Q: What does OFR2 give for Ti₄TaC₄ in I4/m, #87?
A: The DOS within ~0.2 eV of EF is 0.409 states/eV per atom.

Task: estimate the r2SCAN+SOC result for Zr₂TiRh₃ in P4/mmm, #123.
Answer: DOS within ~0.2 eV of EF 0.921 states/eV per atom

Task: estimate the r2SCAN result for Y₆AlSn in P4/mmm, #123.
Answer: DOS within ~0.2 eV of EF 1.291 states/eV per atom

Q: What does HLE17 give for Fe₃Co₄Ge in P4/mmm, #123 (pressurized to 2 GPa)?
A: The DOS within ~0.2 eV of EF is 0.500 states/eV per atom, the spin polarisation near the Fermi level is -46.22 % and the maximum spin magnetic moment on a single atom is 2.992 μB.

Task: estimate the r2SCAN result for Hf₂TaSn in Cmcm, #63.
Answer: DOS within ~0.2 eV of EF 0.686 states/eV per atom

Q: What does r2SCAN give for Nb₆RuSn in Pm3̄, #200?
A: The DOS within ~0.2 eV of EF is 0.796 states/eV per atom.

Task: estimate the TM result for MgYAuGa in F4̄3m, #216 (+2% uniaxial deformation along [110]) (remark: doubtful).
Answer: DOS within ~0.2 eV of EF 0.337 states/eV per atom and average vF 8.090 10⁵ m/s

Task: estimate the r2SCAN result for MgTiAuCu in F4̄3m, #216 (lattice fixed to that of MgTiAuAg).
Answer: DOS within ~0.2 eV of EF 0.600 states/eV per atom, average vF 3.806 10⁵ m/s, orientationally averaged unscreened plasma frequency 3.693 eV and direction-averaged resistivity scaling figure of merit (ρ0λ) 15.22 10⁻¹⁶ Ω m²

Task: estimate the r2SCAN result for Sc3Sn in P63/mmc (on the lattice of Ti3Sn).
Answer: DOS within ~0.2 eV of EF 1.485 states/eV per atom

Task: estimate the LDA result for TaMo in Imma.
Answer: DOS within ~0.2 eV of EF 0.587 states/eV per atom and average vF 6.292 10⁵ m/s

Task: estimate the LDA result for Ti₃Zn₂Ga in P3̄m1, #164.
Answer: DOS within ~0.2 eV of EF 0.924 states/eV per atom

Task: estimate the LDA result for Ti₅Pt₃ in Cmmm, #65.
Answer: DOS within ~0.2 eV of EF 1.336 states/eV per atom

Task: estimate the LDA result for CSi3 in R3m.
Answer: DOS within ~0.2 eV of EF 0.212 states/eV per atom and average vF 7.529 10⁵ m/s

Q: What does WC give for CaNiGa₂ in Cmcm, #63?
A: The DOS within ~0.2 eV of EF is 0.458 states/eV per atom.

Task: estimate the r2SCAN+rVV10 result for Ni3Ge in P63/mmc (+2.4% uniaxial strain along [1-100]).
Answer: DOS within ~0.2 eV of EF 0.636 states/eV per atom, energy relative to the unstrained structure 4.678 meV atom⁻¹ and uniaxial stress (tension positive) 5.597 GPa

Q: What does r2SCAN give for TaZrMn₄ in F4̄3m, #216?
A: The DOS within ~0.2 eV of EF is 0.560 states/eV per atom, the spin polarisation near the Fermi level is 55.77 % and the maximum spin magnetic moment on a single atom is 1.920 μB.